RPBE run on Mn3CoSi (P213), (221) surface finished: RPBE adsorption energy of O = -1.39 eV, RPBE adsorption energy of C = 0.96 eV, ΔE_C* − ΔE_O* (RPBE) = 2.35 eV
HSE06, as a correction to r²SCAN+rVV10 run on TiS3 (P21/m), (001) surface finished: ionization potential from the HSE06 hybrid functional = 5.86 eV, electron affinity (EA) from the HSE06 hybrid functional = 4.77 eV
r²SCAN+rVV10 (on a learned potential's structures, which DFT didn't relax again where its forces were small, with any size correction from that potential's own relaxations) run on GaTmBa2Se5 (Cmc2_1, No. 36), ion: Cu, by: interstitial, directions: 1 finished: migration energy Em of Cu_i along the easiest route = 0.59 eV
r²SCAN+U+rVV10 (on a learned potential's structures, which DFT didn't relax again where its forces were small, with any size correction from that potential's own relaxations) run on NiTeO4 (P2_1/c, No. 14) (remark: here with no correction for the supercell's size) finished: migration energy for vacancy-mediated O diffusion along the most favorable pathway = 1.14 eV
r²SCAN+rVV10 run on Bi2Au2Ca3 (Immm, No. 71), neutral vacancy on the Bi sublattice finished: change in net magnetic moment per vacancy = 0.00 Bohr magnetons
r²SCAN+U run on Ba4CaTi5O15 (P4/mmm) finished: theoretical electronic band gap = 2.31 eV
r²SCAN run on SnSr4O6 (R-3c, No. 167), (10-11) surface finished: γ_surf = 1.08 J/m^2
HSE run on AsSe2 (C2, No. 5) finished: theoretical electronic band gap = 1.96 eV
HSE run on Nb3BaO7N (Cm, No. 8) finished: cell volume per atom = 14.8 Å³/atom
r²SCAN run on Sc4Si2N (Immm, No. 71) finished: heat of formation = -0.96 eV per atom
r²SCAN run on SnBa3O5 (Amm2, No. 38), (011) surface finished: γ_surf = 0.88 J/m^2
r²SCAN run on pyroxene-type GaBiO3 finished: theoretical density = 7.77 g/cm^3, formation energy with respect to competing phases = 16 meV per atom, cohesive energy = 4.38 eV per atom
r²SCAN run on Li2C2O4 (P21/c), (21-1) surface finished: γ_surf = 0.31 J/m^2
an optimally tuned hybrid (PBE-based) run on ordered Cd0.2Zn0.8Te0.8Se0.2 (Imm2, No. 44) finished: tuned short-range exact-exchange mixing parameter = 34.3 %, position variance ⟨r²⟩ − ⟨r⟩² of the tuning Wannier function = 3.44 Å²
r²SCAN run on OsIrAl2 (Fm-3m), (110) surface finished: γ_surf = 2.65 J/m^2
r²SCAN run on Ba3MgIr2O9 (P63/mmc) finished: first-step weight loss due to O2 release = 0.8 %
r²SCAN run on Ru7Th4Ge6 (Im-3m, No. 229) finished: heat of formation = -0.74 eV per atom
r²SCAN+rVV10 run on AgSbBr4 (C2/c, No. 15) finished: theoretical difference between the minimum direct gap and the fundamental band gap of the freestanding monolayer = 0.19 eV, ionisation energy of a free-standing layer = 6.51 eV, vacuum level difference across the freestanding monolayer = 0.00 eV, theoretical Eg(monolayer) − Eg(bulk) = 0.22 eV, net sheet magnetisation of a free-standing layer = 0 μB per nm²
r²SCAN run on Sn5AlSr4O16 (Cm, No. 8) finished: shear elastic modulus = 34 GPa, modulus of elasticity = 91 GPa
r²SCAN+U run on MoFeCa2O6 (P2_1/c, No. 14) finished: heat of formation = -2.55 eV per atom
r²SCAN run on Cr18V18Ge18C17 (P-3m1, No. 164), nonmagnetic calculation finished: theoretical density = 6.88 g/cm^3, cohesive energy = 5.09 eV per atom, density of states at the Fermi level = 0.759 per eV per atom
r²SCAN run on Y3Pt5Cu2 (P4/mbm) finished: heat of formation = -0.98 eV per atom
r²SCAN+rVV10 run on ZnCa5O6 (C2/m, No. 12) finished: depth of the electron polaron state below the conduction band minimum = 1.98 eV, electron self-trapping energy = 0.40 eV
HSE run on LiGeSbTe3 (P3m1, No. 156) finished: theoretical Eg (direct) = 1.20 eV, theoretical Eg^SOC = 0.64 eV